Computed values

[optB88-vdW] SrLa2AlO [P2/m, no. 10], O-site Cl (Cl_O), 1 out of 6 (remark: doubtful: it includes the strain energy of another functional's geometry): energy of substitution = 3.9 eV
[MACE-MPA-0 (machine-learned potential)] rhombohedral Bi [R-3m], K substituting for Bi, 1 in 32: energy of substitution = -0.2 eV